MoGaO4 (Cmmm) by PET-OMat-S (machine-learned potential) (remark: doubtful: it relaxed to a cell whose proportions differ from the given one's by over 8%) => lowest optical phonon at the zone centre (negative if imaginary) 135.8 cm⁻¹
ordered Ge0.1Sn0.9 (R3m), +1.5% biaxial strain in the (0001) plane by SevenNet-l3i5 (machine-learned potential) => lowest optical phonon at the zone centre (negative if imaginary) 17.65 cm⁻¹